Task: estimate the PET-OMat-S (machine-learned potential) result for PbMn2Cl6 (space group P-31m).
Answer: lowest optical phonon at the zone centre (negative if imaginary) 45.27 cm⁻¹

Q: What does PBEsol give for rhombohedral Ba2TlSbO6 (space group R-3, no. 148)?
A: The lowest optical phonon at the zone centre (negative if imaginary) is 36.56 cm⁻¹.

Q: What does PBEsol give for orthorhombic Na3LiS4 (space group Amm2, no. 38)?
A: The lowest optical phonon at the zone centre (negative if imaginary) is -42.60 cm⁻¹.

Q: What does HSE06 give for orthorhombic Nb5Sn (space group Cmmm, no. 65)?
A: The lowest optical phonon at the zone centre (negative if imaginary) is 96.42 cm⁻¹.

Q: What does PBEsol give for tetragonal Sr2Ni3Sb4 (space group P-4m2, no. 115)?
A: The lowest optical phonon at the zone centre (negative if imaginary) is -42.49 cm⁻¹.

Q: What does MACE-MPA-0 (machine-learned potential) give for Mn3Co2 (space group C2/c)?
A: The lowest optical phonon at the zone centre (negative if imaginary) is 104.2 cm⁻¹.

Task: estimate the PET-OMat-S+D3(BJ) (machine-learned potential) result for monoclinic Cd3Zn3S2Te4 (space group Pm, no. 6).
Answer: lowest optical phonon at the zone centre (negative if imaginary) 20.05 cm⁻¹

Task: estimate the PET-OMat-S (machine-learned potential) result for tetragonal MgNiC2 (space group P4/nmm, no. 129).
Answer: lowest optical phonon at the zone centre (negative if imaginary) 81.24 cm⁻¹

Q: What does PBEsol give for Co2BiAsS2 (space group P21)?
A: The lowest optical phonon at the zone centre (negative if imaginary) is 96.22 cm⁻¹.

Q: What does PET-OMat-S (machine-learned potential) give for SrBa4Se4S (space group Immm)?
A: The lowest optical phonon at the zone centre (negative if imaginary) is 42.25 cm⁻¹.

Task: estimate the MACE-MPA-0 (machine-learned potential) result for cubic Ni2SiGe (space group Fm-3m, no. 225) (at 4 GPa).
Answer: lowest optical phonon at the zone centre (negative if imaginary) 101.6 cm⁻¹

Task: estimate the PET-MAD-S 1.6 (machine-learned potential) result for tetragonal Li2MgTiS4 (space group I-4, no. 82).
Answer: lowest optical phonon at the zone centre (negative if imaginary) 113.5 cm⁻¹

Q: What does PET-OMat-S (machine-learned potential) give for tetragonal NiPd3 (space group P4/nmm, no. 129)?
A: The lowest optical phonon at the zone centre (negative if imaginary) is 55.84 cm⁻¹.

Task: estimate the r²SCAN+D3(BJ) result for monoclinic C12H12S4 (space group P2_1/c, no. 14).
Answer: lowest optical phonon at the zone centre (negative if imaginary) 18.73 cm⁻¹

Task: estimate the PBEsol result for orthorhombic Mo3Co3Ni2 (space group Pmm2, no. 25).
Answer: lowest optical phonon at the zone centre (negative if imaginary) 103.8 cm⁻¹

Task: estimate the PET-OMAD-S (machine-learned potential) result for trigonal Li3AgSc4Se8 (space group P-3m1, no. 164).
Answer: lowest optical phonon at the zone centre (negative if imaginary) 48.41 cm⁻¹

Q: What does PBEsol give for tetragonal Ti2MoGe2 (space group P4/mbm, no. 127)?
A: The lowest optical phonon at the zone centre (negative if imaginary) is 101.4 cm⁻¹.

Q: What does LDA give for VMnIrAu (space group Pmmm) (remark: doubtful)?
A: The lowest optical phonon at the zone centre (negative if imaginary) is 82.86 cm⁻¹.

Q: What does MACE-MPA-0+D3(BJ) (machine-learned potential) give for monoclinic C3H5AuClN (space group P2_1/m, no. 11) (remark: doubtful: it relaxed to a cell whose proportions differ from the given one's by over 8%)?
A: The lowest optical phonon at the zone centre (negative if imaginary) is 29.24 cm⁻¹.

Task: estimate the PBEsol result for cubic cesium lead trichloride (under biaxial strain of -2% in the (001) plane).
Answer: lowest optical phonon at the zone centre (negative if imaginary) -27.14 cm⁻¹

Q: What does PET-OMat-S (machine-learned potential) give for tetragonal Ta4Re3 (space group I4/mmm, no. 139)?
A: The lowest optical phonon at the zone centre (negative if imaginary) is 77.71 cm⁻¹.

Q: What does PBEsol give for trigonal Zn2SnTe3 (space group P-3m1, no. 164)?
A: The lowest optical phonon at the zone centre (negative if imaginary) is 45.41 cm⁻¹.

Task: estimate the optB88-vdW result for LaTlS2 (space group R-3m).
Answer: lowest optical phonon at the zone centre (negative if imaginary) 41.97 cm⁻¹

Task: estimate the MACE-MPA-0 (machine-learned potential) result for orthorhombic Hf3Ir2PdZnIn2 (space group Amm2, no. 38).
Answer: lowest optical phonon at the zone centre (negative if imaginary) 66.05 cm⁻¹

Task: estimate the PET-OMat-S (machine-learned potential) result for orthorhombic FeIrN4 (space group P2_12_12, no. 18).
Answer: lowest optical phonon at the zone centre (negative if imaginary) 169.0 cm⁻¹

Q: What does BEEF-vdW give for cubic NaPbMnH6 (space group F-43m, no. 216)?
A: The lowest optical phonon at the zone centre (negative if imaginary) is 42.16 cm⁻¹.

Task: estimate the MACE-MPA-0 (machine-learned potential) result for monoclinic CrHf2NbN4 (space group C2/m, no. 12).
Answer: lowest optical phonon at the zone centre (negative if imaginary) 79.28 cm⁻¹

Q: What does rVV10 give for C12H10Cl2CdN2O4 (space group P-1)?
A: The lowest optical phonon at the zone centre (negative if imaginary) is 24.43 cm⁻¹.

Q: What does SevenNet-l3i5 (machine-learned potential) give for tetragonal Nb5MoCu4 (space group P4/mmm, no. 123)?
A: The lowest optical phonon at the zone centre (negative if imaginary) is 51.06 cm⁻¹.

Task: estimate the PBEsol result for monoclinic Pb2Sn3O8 (space group C2/m, no. 12).
Answer: lowest optical phonon at the zone centre (negative if imaginary) 73.51 cm⁻¹, mean electronic relative permittivity 4.815 and long-wavelength refractive index (mean over directions) 2.194

Q: What does SevenNet-l3i5 (machine-learned potential) give for Zr6RuIn2 (space group P-62m)?
A: The lowest optical phonon at the zone centre (negative if imaginary) is 47.32 cm⁻¹.

Task: estimate the SevenNet-0 (machine-learned potential) result for tetragonal HfWO4 (space group I-4m2, no. 119) (remark: doubtful: it relaxed to a cell whose proportions differ from the given one's by over 8%).
Answer: lowest optical phonon at the zone centre (negative if imaginary) 78.90 cm⁻¹